First-principles data

With r2SCAN, we obtain for Nb4ZnAlC2 (space group P-6m2) a density of states within about 0.2 eV of the Fermi level of 0.454 states/eV per atom.

With LDA, we obtain for NiPt₄Co (space group P4/mmm, #123) a density of states within about 0.2 eV of the Fermi level of 1.398 states/eV per atom, a spin polarisation near the Fermi level of -31.08 % and a largest spin moment on one atom of 1.855 μB.

Calculations on TaVCB (space group P-6m2, #187) with LAK yield a density of states within about 0.2 eV of the Fermi level of 0.321 states/eV per atom and a mean Fermi velocity of 4.447 10⁵ m/s.

Calculations on Ni₂Co₅Mn (space group I4/mmm, #139) with r²SCAN+rVV10 yield a density of states within about 0.2 eV of the Fermi level of 0.565 states/eV per atom, a spin polarisation near the Fermi level of -51.55 % and a largest spin moment on one atom of 3.439 μB.

Calculations on PtLi₅ (space group P-62m, #189) with LDA yield a density of states within about 0.2 eV of the Fermi level of 0.290 states/eV per atom.

With rev-vdW-DF2, we obtain for IrTi₂Si₅ (space group C222, #21) a density of states within about 0.2 eV of the Fermi level of 0.479 states/eV per atom.

With HSE06, we obtain for FeB-type MnB (space group Pnma) a density of states within about 0.2 eV of the Fermi level of 0.261 states/eV per atom, a spin polarisation near the Fermi level of -22.99 % and a largest spin moment on one atom of 3.357 μB.

Calculations on V5RuSi2 (space group P-4m2) with r²SCAN+SOC yield a density of states within about 0.2 eV of the Fermi level of 0.480 states/eV per atom.

Calculations on Au4Si (space group Im-3m) with MN12-L yield a density of states within about 0.2 eV of the Fermi level of 0.283 states/eV per atom.

Calculations on MoGeAs (space group P3212) with PBEsol yield a density of states within about 0.2 eV of the Fermi level of 0.697 states/eV per atom.

With r²SCAN+D3(BJ), we obtain for CdI2-type zirconium ditelluride (under uniaxial strain of +1% in the [11-20] direction) a density of states within about 0.2 eV of the Fermi level of 0.207 states/eV per atom, a mean Fermi velocity of 3.805 10⁵ m/s, an energy relative to the unstrained cell of 0.643 meV/atom and a uniaxial stress, positive in tension of 0.688 GPa.

With r²SCAN+rVV10, we obtain for AuPbAs (space group P3m1) a density of states within about 0.2 eV of the Fermi level of 0.178 states/eV per atom.

With HSE12s, we obtain for Mg2Y (space group Fd-3m) (remark: doubtful) a density of states within about 0.2 eV of the Fermi level of 0.798 states/eV per atom.

With MGGAC, we obtain for ordered In₀.₅GaAl₀.₅NAs (space group Pm, #6) a density of states within about 0.2 eV of the Fermi level of 0.104 states/eV per atom.

With LDA, we obtain for Nb₄Ta₃Ti (space group P4/mmm, #123) a density of states within about 0.2 eV of the Fermi level of 1.609 states/eV per atom.

With HSE06, we obtain for RuO2 (space group P42/mnm) (+1.5% uniaxial strain along [100], other dimensions held) a density of states within about 0.2 eV of the Fermi level of 0.185 states/eV per atom, an energy relative to the unstrained cell of 2.572 meV/atom and a uniaxial stress, positive in tension of 5.367 GPa.

With r2SCAN, we obtain for Zr2TiCu (space group P42/mmc) a density of states within about 0.2 eV of the Fermi level of 1.194 states/eV per atom.

Calculations on Al₂Cu₃Ru (space group Cmmm, #65) with PBEsol yield a density of states within about 0.2 eV of the Fermi level of 0.295 states/eV per atom, a shear modulus (Hill average) of 72.31 GPa, a Young's modulus (Hill average) of 188.9 GPa, a Poisson's ratio (Hill average) of 0.306, a longitudinal speed of sound in a polycrystal of 5.856 km/s and a transverse speed of sound in a polycrystal of 3.094 km/s.

Calculations on AuTa₃ (space group P4/mmm, #123) with MS-PBEl yield a density of states within about 0.2 eV of the Fermi level of 0.868 states/eV per atom and a mean Fermi velocity of 3.880 10⁵ m/s.

Calculations on PtRh₃Mo₄ (space group Cmm2, #35) with HSE06 yield a density of states within about 0.2 eV of the Fermi level of 0.449 states/eV per atom.

With BEEF-vdW, we obtain for MoRe₂Ti (space group Fm-3m, #225) a density of states within about 0.2 eV of the Fermi level of 0.387 states/eV per atom and a mean Fermi velocity of 4.026 10⁵ m/s.

Calculations on SnCuHf (space group P6₃mc, #186) (+2% [1-100] uniaxial strain, lateral dimensions fixed) with PBEsol yield a density of states within about 0.2 eV of the Fermi level of 0.378 states/eV per atom, an energy relative to the unstrained cell of 4.546 meV/atom and a uniaxial stress, positive in tension of 4.007 GPa.

Calculations on Hg₂Cs (space group Imma, #74) with r2SCAN yield a density of states within about 0.2 eV of the Fermi level of 0.656 states/eV per atom.

Calculations on ScAu4Sn (space group P6/mmm) with WC yield a density of states within about 0.2 eV of the Fermi level of 0.418 states/eV per atom.

Calculations on trichromium silicide (space group Pm-3n, #223) with GW (G₀W₀@PBE) yield a density of states within about 0.2 eV of the Fermi level of 0.673 states/eV per atom.

With r²SCAN+SOC, we obtain for ordered Ba₀.₅Ca₀.₅ZnGa (space group P-3m1, #164) a density of states within about 0.2 eV of the Fermi level of 0.398 states/eV per atom.

With TM, we obtain for ordered Sr₀.₅Ca₀.₅Rh₂Sn₂ (space group Cmmm, #65) (+3% [001] uniaxial strain, lateral dimensions fixed) a density of states within about 0.2 eV of the Fermi level of 0.474 states/eV per atom.

Calculations on YCoIn5 (space group P4/mmm) with HSE06 yield a density of states within about 0.2 eV of the Fermi level of 0.303 states/eV per atom.

With PBEsol, we obtain for Hf₄CN₃ (space group Pm-3m, #221) a density of states within about 0.2 eV of the Fermi level of 0.269 states/eV per atom.

With PBEsol, we obtain for Ni5Al3 (space group Cmmm) (+1% biaxial strain in the (100) plane) a density of states within about 0.2 eV of the Fermi level of 0.509 states/eV per atom, an energy relative to the unstrained cell of 1.425 meV/atom and a mean in-plane stress, positive in tension of 1.573 GPa.

Calculations on Bi₃GaMn₂ (space group P-4m2, #115) with MS1 yield a density of states within about 0.2 eV of the Fermi level of 0.563 states/eV per atom, a spin polarisation near the Fermi level of -35.45 % and a largest spin moment on one atom of 3.985 μB.

With HSE06, we obtain for ordered In₀.₅Ga₀.₅P₀.₅Sb₀.₅ (space group R3m, #160) (under uniaxial strain of +3.6% in the [0001] direction) a density of states within about 0.2 eV of the Fermi level of 0.040 states/eV per atom, an energy relative to the unstrained cell of 11.64 meV/atom and a uniaxial stress, positive in tension of 3.771 GPa.